Relaxed structures from a DFT study of CH3CH(CH3)NH adsorbed on Al-terminated Ni2Al3(10-11)

They can include metastable forms and reference structures, such as a clean host or a free molecule. Learned potentials proposed many of the starting structures, and made any amorphous part.

A slab (Al60C3H8NNi30), relaxed in rev-vdW-DF2 with the first 50 atoms held:
102
Lattice="11.7163 0 0 -5.5533 10.3166 0 0 0 27.5" pbc="T T F"
Al 5.361 1.13 6
Al 1.908 3.193 6
Al -1.546 5.256 6
Al 6.716 7.32 6
Al 3.262 9.383 6
Al 2.685 0.572 6.108
Al 8.154 1.882 6.054
Al -0.769 2.635 6.108
Al 4.7 3.946 6.054
Al 7.493 4.698 6.108
Al 1.246 6.009 6.054
Al 4.039 6.762 6.108
Al -2.208 8.072 6.054
Al 0.585 8.825 6.108
Al 6.055 10.136 6.054
Ni 9.837 0.777 7.418
Ni 6.383 2.841 7.418
Ni 2.929 4.904 7.418
Ni -0.524 6.967 7.418
Ni -3.978 9.031 7.418
Ni 7.162 0.221 7.528
Ni 3.708 2.284 7.528
Ni 0.254 4.348 7.528
Ni -3.2 6.411 7.528
Ni 5.063 8.474 7.528
Al 2.598 0.427 8.839
Al -0.856 2.49 8.839
Al 7.407 4.553 8.839
Al 3.953 6.617 8.839
Al 0.499 8.68 8.839
Al 5.391 1.179 8.892
Al 8.184 1.932 8.946
Al 1.937 3.243 8.892
Al 4.73 3.995 8.946
Al -1.517 5.306 8.892
Al 1.276 6.059 8.946
Al 6.746 7.369 8.892
Al -2.178 8.122 8.946
Al 3.292 9.433 8.892
Al 6.085 10.185 8.946
Ni 7.074 0.074 10.257
Ni 3.62 2.138 10.257
Ni 0.166 4.201 10.257
Ni -3.287 6.264 10.257
Ni 4.975 8.328 10.257
Ni 0.945 1.582 10.366
Ni 9.207 3.645 10.366
Ni 5.753 5.708 10.366
Ni 2.299 7.771 10.366
Ni -1.155 9.835 10.366
Al 8.102 1.812 11.645
Al 1.204 5.937 11.632
Al -2.24 7.993 11.636
Al 2.631 0.469 11.735
Al -0.856 2.502 11.705
Al 1.946 3.3 11.72
Al 4.64 3.84 11.685
Al 7.421 4.563 11.71
Al 3.969 6.672 11.746
Al 6.793 7.412 11.729
Al 0.515 8.685 11.716
Al 5.996 10.046 11.655
Al 5.428 1.217 11.779
Al -1.489 5.343 11.782
Al 3.3 9.481 11.782
Ni 5.645 5.558 13.116
Ni 0.85 1.401 13.174
Ni 9.091 3.441 13.241
Ni 2.987 4.96 13.172
Ni -3.937 9.106 13.23
Ni -1.265 9.657 13.22
Ni 9.885 0.861 13.29
Ni 6.4 2.96 13.33
Ni -0.462 7.059 13.289
Ni 2.195 7.55 13.295
Al 7.895 1.485 14.378
Al -0.652 2.754 14.43
Al 2.064 3.095 14.375
Al 7.532 4.83 14.433
Al 1.066 5.609 14.351
Al 6.62 7.354 14.39
Al -2.408 7.769 14.394
Al 0.687 9.023 14.428
Al 2.647 0.518 14.547
Al 5.18 1.248 14.474
Al -1.565 5.242 14.494
Al 3.376 9.268 14.481
Al 5.952 9.945 14.473
Al 4.626 3.954 14.671
Al 4.022 6.617 14.65
N 4.376 5.305 16.152
H 5.29 5.559 16.559
H 2.47 4.773 16.806
C 3.428 5.075 17.274
H 2.823 7.167 17.414
H 4.037 3.007 17.578
C 3.196 6.36 18.066
C 3.909 3.931 18.163
H 4.135 6.706 18.53
H 4.877 4.184 18.628
H 2.459 6.198 18.867
H 3.187 3.73 18.968

A slab (Al60C3H8NNi30), relaxed in rev-vdW-DF2 with the first 50 atoms held:
102
Lattice="11.7163 0 0 -5.5533 10.3166 0 0 0 27.5" pbc="T T F"
Al 5.361 1.13 6
Al 1.908 3.193 6
Al -1.546 5.256 6
Al 6.716 7.32 6
Al 3.262 9.383 6
Al 2.685 0.572 6.108
Al 8.154 1.882 6.054
Al -0.769 2.635 6.108
Al 4.7 3.946 6.054
Al 7.493 4.698 6.108
Al 1.246 6.009 6.054
Al 4.039 6.762 6.108
Al -2.208 8.072 6.054
Al 0.585 8.825 6.108
Al 6.055 10.136 6.054
Ni 9.837 0.777 7.418
Ni 6.383 2.841 7.418
Ni 2.929 4.904 7.418
Ni -0.524 6.967 7.418
Ni -3.978 9.031 7.418
Ni 7.162 0.221 7.528
Ni 3.708 2.284 7.528
Ni 0.254 4.348 7.528
Ni -3.2 6.411 7.528
Ni 5.063 8.474 7.528
Al 2.598 0.427 8.839
Al -0.856 2.49 8.839
Al 7.407 4.553 8.839
Al 3.953 6.617 8.839
Al 0.499 8.68 8.839
Al 5.391 1.179 8.892
Al 8.184 1.932 8.946
Al 1.937 3.243 8.892
Al 4.73 3.995 8.946
Al -1.517 5.306 8.892
Al 1.276 6.059 8.946
Al 6.746 7.369 8.892
Al -2.178 8.122 8.946
Al 3.292 9.433 8.892
Al 6.085 10.185 8.946
Ni 7.074 0.074 10.257
Ni 3.62 2.138 10.257
Ni 0.166 4.201 10.257
Ni -3.287 6.264 10.257
Ni 4.975 8.328 10.257
Ni 0.945 1.582 10.366
Ni 9.207 3.645 10.366
Ni 5.753 5.708 10.366
Ni 2.299 7.771 10.366
Ni -1.155 9.835 10.366
Al 8.11 1.795 11.62
Al 4.646 3.862 11.643
Al 6.004 10.043 11.625
Al 2.626 0.461 11.737
Al -0.853 2.503 11.685
Al 7.426 4.587 11.695
Al 1.204 5.913 11.656
Al 3.958 6.634 11.726
Al -2.257 7.993 11.651
Al 0.503 8.701 11.724
Al 5.43 1.221 11.751
Al 1.96 3.266 11.815
Al -1.488 5.349 11.769
Al 6.769 7.406 11.769
Al 3.309 9.464 11.767
Ni 0.831 1.395 13.145
Ni 9.864 0.85 13.233
Ni 6.473 2.937 13.192
Ni 9.101 3.461 13.177
Ni 5.644 5.525 13.192
Ni 2.175 7.584 13.215
Ni 2.975 4.956 13.313
Ni -0.471 7.04 13.282
Ni -3.939 9.103 13.274
Ni -1.287 9.656 13.258
Al 5.33 1.158 14.438
Al 7.97 1.595 14.386
Al -0.736 2.682 14.408
Al 4.592 3.669 14.406
Al 7.536 4.761 14.449
Al 1.084 5.712 14.443
Al -2.382 7.776 14.427
Al 5.873 9.872 14.382
Al 2.639 0.567 14.541
Al -1.561 5.223 14.477
Al 4.065 6.804 14.483
Al 6.685 7.298 14.47
Al 0.617 8.911 14.488
Al 3.249 9.356 14.473
Al 1.881 3.127 14.604
N 2.324 1.78 16.083
H 3.227 2.012 16.519
H 0.386 1.24 16.654
C 1.351 1.451 17.161
H -3.662 9.655 17.237
H 0.814 3.528 17.528
C 1.783 0.197 17.919
C 1.153 2.644 18.091
H 2.751 0.362 18.42
H 2.099 2.898 18.598
H -4.511 10.245 18.687
H 0.402 2.419 18.863

A slab (Al60C3H8NNi30), relaxed in rev-vdW-DF2 with the first 50 atoms held:
102
Lattice="11.7163 0 0 -5.5533 10.3166 0 0 0 27.5" pbc="T T F"
Al 5.361 1.13 6
Al 1.908 3.193 6
Al -1.546 5.256 6
Al 6.716 7.32 6
Al 3.262 9.383 6
Al 2.685 0.572 6.108
Al 8.154 1.882 6.054
Al -0.769 2.635 6.108
Al 4.7 3.946 6.054
Al 7.493 4.698 6.108
Al 1.246 6.009 6.054
Al 4.039 6.762 6.108
Al -2.208 8.072 6.054
Al 0.585 8.825 6.108
Al 6.055 10.136 6.054
Ni 9.837 0.777 7.418
Ni 6.383 2.841 7.418
Ni 2.929 4.904 7.418
Ni -0.524 6.967 7.418
Ni -3.978 9.031 7.418
Ni 7.162 0.221 7.528
Ni 3.708 2.284 7.528
Ni 0.254 4.348 7.528
Ni -3.2 6.411 7.528
Ni 5.063 8.474 7.528
Al 2.598 0.427 8.839
Al -0.856 2.49 8.839
Al 7.407 4.553 8.839
Al 3.953 6.617 8.839
Al 0.499 8.68 8.839
Al 5.391 1.179 8.892
Al 8.184 1.932 8.946
Al 1.937 3.243 8.892
Al 4.73 3.995 8.946
Al -1.517 5.306 8.892
Al 1.276 6.059 8.946
Al 6.746 7.369 8.892
Al -2.178 8.122 8.946
Al 3.292 9.433 8.892
Al 6.085 10.185 8.946
Ni 7.074 0.074 10.257
Ni 3.62 2.138 10.257
Ni 0.166 4.201 10.257
Ni -3.287 6.264 10.257
Ni 4.975 8.328 10.257
Ni 0.945 1.582 10.366
Ni 9.207 3.645 10.366
Ni 5.753 5.708 10.366
Ni 2.299 7.771 10.366
Ni -1.155 9.835 10.366
Al 4.649 3.875 11.646
Al -2.246 8.002 11.626
Al 6.023 10.055 11.636
Al 2.615 0.433 11.715
Al 8.094 1.793 11.655
Al -0.822 2.533 11.735
Al 7.407 4.566 11.707
Al -1.506 5.366 11.716
Al 1.185 5.904 11.687
Al 3.964 6.625 11.71
Al 3.339 9.475 11.725
Al 5.399 1.227 11.786
Al 1.975 3.281 11.78
Al 6.774 7.406 11.784
Al 0.517 8.737 11.75
Ni 2.183 7.617 13.123
Ni 9.88 0.852 13.226
Ni 0.835 1.405 13.219
Ni 9.114 3.462 13.171
Ni 5.639 5.506 13.239
Ni -0.463 7.024 13.18
Ni 6.431 2.925 13.293
Ni 2.942 5.026 13.334
Ni -3.915 9.124 13.289
Ni -1.259 9.614 13.294
Al -2.392 7.664 14.333
Al 2.787 0.771 14.427
Al 4.44 3.55 14.379
Al 7.615 4.82 14.43
Al -1.383 5.151 14.365
Al 4.082 6.894 14.428
Al 3.167 9.419 14.38
Al 5.856 9.833 14.393
Al 5.476 1.013 14.489
Al 8.053 1.692 14.473
Al 1.724 3.312 14.476
Al 6.7 7.305 14.498
Al -0.808 2.575 14.55
Al 1.159 6.013 14.695
Al 0.558 8.68 14.67
N 1.048 7.401 16.174
H 2.039 7.647 16.33
H -1.432 6.307 17.041
H -1.496 8.095 17.006
C -1.063 7.223 17.528
C 0.457 7.282 17.543
H 0.769 5.143 17.746
H 0.75 8.198 18.091
C 1.052 6.074 18.265
H 2.151 6.129 18.292
H -1.448 7.232 18.559
H 0.687 6.015 19.301
